Simulation summary

Calculations on Y2Bi4O9 (yttrium bismuth oxide) (C2/m, #12) with r2SCAN meta-GGA yield an average distance from the Y site to its 8 nearest neighbors of 2.408 Å.